DFT results

r²SCAN predicts that the monoclinic Zr6Nb6C11 (101) surface in C2/m, #12 has a surface energy of 1.72 J/m^2.